According to hybrid DFT (HSE06), a Sn-for-In substitution (next to 2 As and 2 Sb) in Al3 As4 In3 Sb2 (Cm) (1 in 9) has a theoretical largest energy gap near the Fermi level of 0.660 eV and a theoretical E_LUMO − E_HOMO of 0.000 eV.
According to hybrid DFT (HSE06), a Ti-for-Sc substitution (site 2 of 2) in Al1 Ga2 N5 Sc2 (R3m) (1 in 8) has a theoretical largest energy gap near the Fermi level of 2.089 eV and a theoretical E_LUMO − E_HOMO of 0.000 eV.
According to hybrid DFT (HSE06), a neutral Cd vacancy defect (site 1 of 3) in Cd1 Hg1 Te2 (Pm) (24-atom cell) has a theoretical largest energy gap near the Fermi level of 0.671 eV and a theoretical E_LUMO − E_HOMO of 0.000 eV.
In experiments on undoped Ag2CO3 (monoclinic, P21/m), the band gap is 2.5 eV. At the hybrid DFT (HSE06) level, Se substituting for C in Ag2CO3 (P21/m) (1 in 6) shows a theoretical largest energy gap near the Fermi level of 2.099 eV and a theoretical E_LUMO − E_HOMO of 2.099 eV.
According to DD-RSH-CAM, Cd substituting for Ga in Sc2GaAlN4 (Pm) (1 in 4) has a theoretical largest energy gap near the Fermi level of 2.083 eV, a theoretical E_LUMO − E_HOMO of 1.916 eV, a total spin magnetic moment of the cell of 1 Bohr magnetons and a largest on-site spin moment of 0.602 Bohr magnetons.
At the hybrid DFT (HSE06) level, a neutral Cl vacancy defect in Br1 Cl1 Cs2 F2 (I4mm) (30-atom cell) (remark: doubtful) shows a theoretical largest energy gap near the Fermi level of 2.678 eV.
At the hybrid DFT (HSE06) level, neutral As on the P site in Al5 As1 P2 Sb2 (Imm2) (70-atom cell) shows a theoretical largest energy gap near the Fermi level of 1.329 eV and a theoretical E_LUMO − E_HOMO of 1.329 eV.
According to DD-RSH-CAM, O9 Pb3 Ti1 Zr2 (Cm) has a theoretical largest energy gap near the Fermi level of 4.790 eV and a theoretical E_LUMO − E_HOMO of 4.790 eV.
At the r2SCANh level, Pb7 S1 Se4 Te2 (C2/m) shows a theoretical largest energy gap near the Fermi level of 1.108 eV and a theoretical E_LUMO − E_HOMO of 1.108 eV.
At the DFT (LDA) level, a neutral O vacancy defect (site 2 of 3) in Ba1 O3 Sn2 (Pca21) (24-atom cell) shows a theoretical largest energy gap near the Fermi level of 0.389 eV and a theoretical E_LUMO − E_HOMO of 0.389 eV.
According to HISS, As1 Ge16 P15 Ru4 (P1) has a theoretical largest energy gap near the Fermi level of 2.366 eV and a theoretical E_LUMO − E_HOMO of 2.366 eV.
In experiments on undoped Bi2Se3 (tetradymite, R-3m), the band gap is 0.27 eV (298 K). According to evGW0@r2SCAN, an Y-for-Bi substitution in alpha-Bi2Se3 (1 in 14) has a theoretical largest energy gap near the Fermi level of 1.020 eV and a theoretical E_LUMO − E_HOMO of 1.020 eV.
At the hybrid DFT (HSE06) level, a Br-for-S substitution in Al1 P1 S1 Se3 (P1) (1 in 8) shows a theoretical largest energy gap near the Fermi level of 1.248 eV, a theoretical E_LUMO − E_HOMO of 1.248 eV, a total spin magnetic moment of the cell of 1 Bohr magnetons and a largest on-site spin moment of 0.269 Bohr magnetons.
At the hybrid DFT (HSE06) level, a neutral Al vacancy defect (site 2 of 4) in Al7 As1 P6 (Imm2) (28-atom cell) (remark: doubtful: the moment doesn't fit the electron count, so bands are partly filled on this k-mesh) shows a theoretical largest energy gap near the Fermi level of 1.002 eV, a theoretical E_LUMO − E_HOMO of 0.000 eV, a total spin magnetic moment of the cell of 1.499 Bohr magnetons and a largest on-site spin moment of 0.228 Bohr magnetons.
According to DD-r2SCANH, a neutral Ge vacancy defect in Ge2 Hf1 O7 Sn1 (C2) (33-atom cell) has a theoretical largest energy gap near the Fermi level of 3.994 eV and a theoretical E_LUMO − E_HOMO of 3.994 eV.
Measurements on undoped SrTiO3 (cubic perovskite, Pm-3m) find a band gap of 3.3 eV (indirect, approximate). At the HISS level, a Zr-for-Sr substitution in cubic perovskite SrTiO3 (1 in 8) (remark: doubtful: the cell's symmetry or starting geometry may have kept it from a lower structure) shows a theoretical largest energy gap near the Fermi level of 3.943 eV, a theoretical E_LUMO − E_HOMO of 0.000 eV, a total spin magnetic moment of the cell of 2 Bohr magnetons and a largest on-site spin moment of 0.423 Bohr magnetons.
According to r2SCAN+rVV10, Cl2 Co3 O10 Se4 (C2/m) has a theoretical largest energy gap near the Fermi level of 1.586 eV and a theoretical E_LUMO − E_HOMO of 1.586 eV.
When V2O5 (Pmmn) is measured, the band gap is 2.1 eV. At the HSE06+D3(BJ) level, beta-V2O5 shows a theoretical largest energy gap near the Fermi level of 2.895 eV and a theoretical E_LUMO − E_HOMO of 2.895 eV.
When undoped Al2 O3 (α, R-3c) is measured, the band gap is 8.7 eV (single crystal). At the hybrid DFT (HSE06) level, a neutral O vacancy defect (3-fold site) in Al2 O3 (Cm) (30-atom cell) shows a theoretical largest energy gap near the Fermi level of 5.163 eV and a theoretical E_LUMO − E_HOMO of 5.163 eV.
According to r2SCAN+D3(BJ), a P-for-Ge substitution in Ge1 I2 La2 (R-3m) (1 in 7) has a theoretical largest energy gap near the Fermi level of 0.570 eV and a theoretical E_LUMO − E_HOMO of 0.000 eV.
At the hybrid DFT (HSE06) level, neutral H in an interstitial position in Na10 Sn12 Sr1 (I-43m) (46-atom cell) shows a theoretical largest energy gap near the Fermi level of 0.894 eV and a theoretical E_LUMO − E_HOMO of 0.000 eV.
At the GAM level, a Ca-for-La substitution in Ba1 Cu1 La1 Se3 (Pnma) (1 in 8) shows a theoretical largest energy gap near the Fermi level of 1.514 eV and a theoretical E_LUMO − E_HOMO of 0.000 eV.
At the DFT (PBEsol) level, rhombohedral BaBiO3 shows a theoretical largest energy gap near the Fermi level of 0.268 eV and a theoretical E_LUMO − E_HOMO of 0.268 eV.
At the r2SCAN+rVV10 level, a P-for-S substitution (site 1 of 4) in Ga1 In3 S2 Se2 (Pm) (1 in 8) shows a theoretical largest energy gap near the Fermi level of 0.731 eV and a theoretical E_LUMO − E_HOMO of 0.000 eV.
At the hybrid DFT (HSE06) level, a P-for-N substitution (site 3 of 8) in Al3 B4 Ga1 N8 (Cm) (1 in 16) shows a theoretical largest energy gap near the Fermi level of 2.759 eV and a theoretical E_LUMO − E_HOMO of 2.759 eV.
According to HSE06+D3(BJ), Cd2 Mg1 O6 Sn3 (P1) has a theoretical largest energy gap near the Fermi level of 2.593 eV and a theoretical E_LUMO − E_HOMO of 2.593 eV.
According to hybrid DFT (HSE06), a neutral Ga vacancy (site 2 of 2) in CdGa2Se2Te2 (P1) (35-atom cell) (remark: doubtful) has a theoretical largest energy gap near the Fermi level of 0.630 eV.
At the hybrid DFT (HSE06) level, O5 Pd1 Se2 (C2/c) shows a theoretical largest energy gap near the Fermi level of 2.853 eV and a theoretical E_LUMO − E_HOMO of 2.853 eV.
In experiments on Cu2CdSnS4 (tetragonal, I-42m), the band gap is 1.39 eV. According to DFT (LDA), wurtz-stannite Cu2CdSnS4 has a theoretical largest energy gap near the Fermi level of 0.453 eV and a theoretical E_LUMO − E_HOMO of 0.037 eV.
According to HSE06+D3(BJ), a Rh-for-Mo substitution in rhombohedral MoS2 (5% Rh) has a theoretical largest energy gap near the Fermi level of 0.884 eV, a theoretical E_LUMO − E_HOMO of 0.884 eV, a total spin magnetic moment of the cell of 3 Bohr magnetons and a largest on-site spin moment of 0.548 Bohr magnetons.
At the PBEsol+U level, HCoOCl (P63mc) (remark: doubtful) shows a theoretical largest energy gap near the Fermi level of 2.071 eV.
According to DFT (LDA), a Si-for-Al substitution in Al1 Cs2 F5 (P4/mmm) (1 in 4) has a theoretical largest energy gap near the Fermi level of 5.490 eV and a theoretical E_LUMO − E_HOMO of 0.000 eV.